{"formula": "MgNH (magnesium imide)", "sg": "P6/m, No. 175", "case": "substitutional silicon on the nitrogen site (Si_N), site 6k at 0.08 0.35 0.5", "xc": "r2SCAN with HSE06 band edges", "remark": "further charges may be stable", "luminescence band width at 300 K for capture of a hole by the defect with charge -1 [eV]": 0.61}
{"formula": "Sc3Te", "sg": "Cmcm", "xc": "r2SCAN", "E_form [eV atom⁻¹]": -0.68}